{"formula": "non-crystalline In–Ga–Zn oxide with [In]:[Ga]:[Zn] = 5:1:3", "case": "In atom (bonded to 6 O at 2.18 to 2.39 Å), quenched, defect-free, sample ID 5", "xc": "r²SCAN with semicore states", "remark": "such values missed their lab check, which had only other elements; a learned potential made the glass", "¹¹⁵In NQCC (C_Q) [MHz]": 222}
{"formula": "non-crystalline In–Ga–Zn oxide with [In]:[Ga]:[Zn] = 10:1:1", "case": "In atom (bonded to 6 O; 3.36 Å from the defect) at an O vacancy holding one H (charge -1; as H on metal; the missing O was bonded to 4 In; nearest metals In at 2.0 Å, In at 2.0 Å, In at 2.5 Å, In at 2.5 Å and Zn at 3.4 Å)", "xc": "r2SCAN", "remark": "such values missed their lab check, which had only other elements; a learned potential made the glass; it may ionize in a larger cell; metals trap two of the electrons, and in HSE06 such forms are almost never as stable as charge +1", "¹¹⁵In NQCC (C_Q) [MHz]": -181, "EFG tensor asymmetry": 0.80}
{"formula": "amorphous In-Ga-Zn oxide (In:Ga:Zn = 3:1:1)", "case": "In atom (with a share of the trapped electrons; neighbours O at 2.17, 2.22, 2.26, 2.29 and 2.34 Å; nearest metal In at 2.86 Å; 1.82 Å from the defect) at an O vacancy with one H 2.8 Å away (charge -1; as H on metal; the missing O was bonded to 3 In; the metals nearest to the vacant site are In at 1.6 Å, In at 1.8 Å, In at 2.3 Å, In at 3.2 Å and Ga at 3.6 Å)", "xc": "LAK on r²SCAN geometries", "remark": "such values missed their lab check, which had only other elements; a learned potential made the glass; it may ionize in a larger cell; metals trap two of the electrons, and in HSE06 such forms are almost never as stable as charge +1", "¹¹⁵In NQCC (C_Q) [MHz]": 187, "EFG tensor asymmetry": 0.49}
{"formula": "amorphous In-Ga-Zn oxide (In:Ga:Zn = 3:2:1)", "case": "In atom (bonded to 5 O at 2.07 to 2.24 Å), defect-free, quenched sample 7", "xc": "LAK on r²SCAN geometries", "remark": "such values missed their lab check, which had only other elements; a learned potential made the glass", "¹¹⁵In NQCC (C_Q) [MHz]": 345}